Calculated properties

Formula, Space group, Case, Theory, Result
Cu₃AgP₈, "P2₁/c, monoclinic", -, DFT (r2SCAN), mean atomic volume 16.6 Å³/atom
TiAl4, I4/m, -, DFT (r2SCAN), B_0 105 GPa
LiAg3Si2O6, C2/m, -, r²SCAN+rVV10, B_0 176 GPa
ordered Mg₀.₈Cd₀.₂Se₀.₁S₀.₉, "P3m1, trigonal", (10-10) surface plane, DFT (r2SCAN), surface energy per unit area 0.56 J m-2
Sc₅Si₂S₃, "C2/m, monoclinic", -, DFT (r2SCAN), net spin moment 0.00 μ_B/atom
K₂Cu₃Se₃, "Cmc2₁, orthorhombic", (110) surface plane, r²SCAN+rVV10, surface energy per unit area 0.35 J m-2
La₃Be₂P₄N₁₁, "P4bm, tetragonal", -, DFT (r2SCAN), B_0 135 GPa
CdGaAsS, Pca21, -, "HSE06, with r²SCAN's spin-orbit correction", calculated photodiode E_g 1.65 eV
BeAlAsTe, "Pmm2, orthorhombic", -, DD-r²SCANH with spin-orbit coupling, calculated electronic band gap 1.85 eV
Ba3PdO4, Immm, -, r²SCAN+rVV10, mean atomic volume 18.0 Å³/atom
CdS2, Pnnm, temperature: 300, "Boltzmann equation in PET-MAD, on a structure that the potential relaxed and DFT didn't", "mean phonon thermal conductivity κ_ph at 300 K from the Peierls-Boltzmann equation with a learned interatomic potential 3.15 W/(m K); lattice thermal conductivity along the most conductive direction at 300 K from the Boltzmann transport equation with a machine-learned potential 3.61 W/(m K); LTC in the most thermally resistive direction at 300 K from the phonon Boltzmann equation with MLIP force constants 2.73 W/(m K); lattice thermal conductivity anisotropy ratio κ_max/κ_min at 300 K (BTE, machine-learned potential) 1.33; mean lattice contribution to the thermal conductivity at 300 K with all elements monoisotopic (Boltzmann equation, machine-learnt potential) 3.17 W/(m K); average phonon broadening relative to mode frequency at 300 K from the BTE with a machine-learning force field 3.75 %"
Cs₃ZrTeI₅, "Cmmm, orthorhombic", -, r²SCAN+rVV10, E_form -1.47 eV per atom
Na₃InAs₂, "Ibam, orthorhombic", -, r²SCAN+rVV10, mass density 3.69 g cm⁻³; energy relative to the most stable decomposition products 48 meV/atom; E_coh per atom 2.58 eV per atom
HgZn2Be7Te10, C2, -, r²SCAN+rVV10, mean atomic volume 24.7 Å³/atom
Sr₃NiO₄, "Pnma, orthorhombic", -, r²SCAN+rVV10, calculated electronic band gap 1.60 eV
NaYCd₂Te₂Se₂, "P-3m1, trigonal", (0001) surface plane, r²SCAN+rVV10, surface energy per unit area 0.46 J m-2
Hf3Ti2TaN6, Cm, -, anisotropic Eliashberg theory in r²SCAN, r2SCAN superconducting critical temperature from the anisotropic Eliashberg equations 12.2 K
Sr₂YFeO₆, "P2₁/c, monoclinic", -, "r²SCAN+U with independent particles and r²SCAN+U's gap, where absorption reaches 1 per μm", E(α = 1 μm⁻¹) 1.45 eV
Sc₃SiTe₂, "P-3m1, trigonal", -, DFT (r2SCAN), B_0 68 GPa
LiScPb, "F-43m, cubic", -, DFT (r2SCAN), shear modulus 24 GPa; Young's modulus (Y) 60 GPa
Sc4Tc2AlSi, P4/mmm, (111) surface, DFT (r2SCAN), electron work function 3.58 eV
K₄Al₄Sn₁₉, "I-43m, cubic", -, r²SCAN+rVV10, mean atomic volume 31.3 Å³/atom
Hf₂NiPdGe₂, "P-4m2, tetragonal", "(101) surface plane, without spin polarization", DFT (r2SCAN), surface energy per unit area 2.00 J m-2
GaSnAsO₆, "P312, trigonal", -, DFT (r2SCAN), mass density 6.51 g cm⁻³; energy relative to the most stable decomposition products 40 meV/atom; E_coh per atom 4.57 eV per atom